Q: What does r2SCANh give for Ba2SeSI2 (space group C2)?
A: The calculated bandgap energy is 1.94 eV.

Task: estimate the LDA result for SrAgBi (space group P63mc) (on the lattice of CaAgBi).
Answer: calculated bandgap energy 0.00 eV

Q: What does HSE06 give for CaCdAl8O14 (space group C2) (+1.5% uniaxial strain along [010])?
A: The calculated bandgap energy is 5.11 eV.

Q: What does HSE06 give for LiSb3O4Cl2 (space group Amm2) (+1% biaxial strain in the (100) plane)?
A: The calculated bandgap energy is 2.93 eV.

Q: What does LDA give for Hf4PbGeAs6 (space group I-42m)?
A: The calculated bandgap energy is 0.00 eV.

Q: What does DD-RSH-CAM+SOC give for LaBiInS4Cl (space group Cm)?
A: The calculated bandgap energy is 2.30 eV.

Task: estimate the PBEsol result for CuAgCdSnS4 (space group I-4).
Answer: calculated bandgap energy 0.00 eV

Q: What does PBEsol give for ordered Cd0.25Zn0.75S0.75Te0.25 (space group Cm)?
A: The calculated bandgap energy is 0.23 eV.